{"compound": "cubic B3Ca4N6Na", "space_group": "Im-3m, no. 229", "method": "AM05", "calculated E_g [eV]": 2.11}
{"compound": "In7P5As2", "space_group": "R3m", "method": "r²SCAN", "remark": "doubtful", "⟨ε_∞⟩": 10.59, "long-wavelength index of refraction (isotropic average)": 3.255}
{"compound": "CrB-type SiY", "method": "SevenNet-0 (machine-learned potential)", "atomic volume [A^3/atom]": 21.8}
{"compound": "B4PAs2Sb", "space_group": "R3m", "system": "+0.5% biaxial strain in the (11-20) plane", "method": "GGA-PBEsol", "calculated min. direct gap [eV]": 1.616}
{"compound": "monoclinic ordered Hf0.5Ti0.5NiSi4", "space_group": "P2/m, no. 10", "method": "AM05", "DOS within ~0.4 eV of E_F [states/eV per atom]": 0.361, "ΔH_mix relative to TiNiSi4 (R-3m) and HfNiSi4 (R-3m) [meV per atom]": 6.547}
{"compound": "cubic IrMgNiSc", "space_group": "F-43m, no. 216", "method": "GGA-PBEsol", "bulk modulus B [GPa]": 138}
{"compound": "monoclinic Cl4GaOTa", "space_group": "C2, no. 5", "method": "HSE", "calculated E_g [eV]": 2.67}
{"compound": "GaNbO4", "space_group": "C2/m", "method": "HSE06+BSE", "E_b (lowest direct exciton) [eV]": 1.006, "energy of the first bright exciton [eV]": 4.671, "n(589 nm) with excitonic effects": 2.154}
{"compound": "CdHfO3", "space_group": "R-3", "method": "HSE", "calculated E_g [eV]": 4.57}
{"compound": "CrN2", "space_group": "P-6m2", "method": "WC", "lowest zone-center optical phonon frequency (negative if imaginary) [cm-1]": 631.7}
{"compound": "rhombohedral Ag5FH4", "space_group": "R-3m, no. 166", "method": "GGA-PBEsol", "single-crystal elastic constant C11 [GPa]": 119.7, "single-crystal elastic constant C12 [GPa]": 102.5, "single-crystal elastic constant C13 [GPa]": 90.41, "single-crystal elastic constant C33 [GPa]": 168.1, "single-crystal elastic constant C44 [GPa]": 13.23}
{"compound": "trigonal C5MoNb2W2", "space_group": "P3m1, no. 156", "method": "GGA-PBEsol", "calculated E_g [eV]": 0.00}
{"compound": "tetragonal MnV2", "space_group": "I4/mmm, no. 139", "system": "biaxially strained by -1.5% in the (110) plane", "method": "HISS", "lowest zone-center optical phonon frequency (negative if imaginary) [cm-1]": 266.0}
{"compound": "monoclinic Ag3AuCsRbSb2", "space_group": "Cm, no. 8", "method": "HISS+SOC", "calculated min. direct gap [eV]": 1.551}
{"compound": "trigonal ordered Cd0.25Zn0.75S0.25Se0.75", "space_group": "P3m1, no. 156", "method": "GGA-PBEsol", "atomic volume [A^3/atom]": 22.9}
{"compound": "monoclinic BaCd2O4Tl2", "space_group": "C2/m, no. 12", "method": "GGA-PBEsol", "hole effective mass m_h* harmonically averaged over directions [m_e]": 0.798, "Hill-averaged shear modulus G_H [GPa]": 19.10, "polycrystalline Young's modulus (Hill) [GPa]": 48.63, "ν (Hill average)": 0.274, "polycrystalline longitudinal elastic wave velocity v_l [km/s]": 2.785}